monoclinic Co16MoFe [No. 12] / EAM (force field) / volume 11 Å3/atom
tetragonal Ga3AgPt4Ca2 [No. 115] / r2SCAN / cell length a 4.104 angstrom / unit cell dimension c 11.22 angstrom
D0c AlPt3 / r2SCAN+SOC / density of states N(E) averaged over approximately EF ± 0.4 eV 0.499 states/eV per atom
ScPd2Ga [Fm-3m] / PBEsol / calculated band gap 0.0 eV